Within r²SCAN, a neutral vacancy on the Ag sublattice (next to 8 Ag and 4 Sn) in tetragonal Ag6 In1 Sn1 (space group P4/mmm) (32-atom simulation cell, with respect to the elemental phases) (remark: doubtful: it includes the strain energy of another functional's geometry) is found to have an E$_f$ of 0.3 eV.
Ge substituting for Pt in LiPtF6 (space group R-3) (1 in 4) was studied in SevenNet-l3i5 (machine-learned potential), where its substitution energy E$_{sub}$ equals -4.8 eV.
Within PBE, the (010) surface of W2Ag (space group Fmmm) (8.9 Å film) is found to have a specific surface energy of 2.0 J/m².
A sheet of Hf3Se5S was studied in PBEsol, where its computed width of the largest electronic gap close to E$_F$ equals 0.519 eV and its computed gap between the highest occupied and lowest unoccupied levels equals 0.519 eV.